First-principles data

compound & case & theory & shortest adsorbate–surface Zr–Rh distance [Å] \\
\hline
Zr(NMe2)4 adsorbed on bare Rh(111) & adsorbed without dissociation, 1.01/nm² & rev-vdW-DF2 & 2.79 \\